bare Mo(110), surface Mo atom (bonded to 10 Mo, and to C and W of the adsorbate; level with the adsorbate-free surface's top heavy atom) beside the adsorbed product of the step W(CO)6 → W(CO)5* + CO*, coverage 0.89 per nm² by r2SCAN on r2SCAN+rVV10 geometries (remark: the product may have lower forms) -> Mo Bader charge (ground state) 0.19 e, Bader charge on core-ionised Mo, counting the hole's positive charge -0.28 e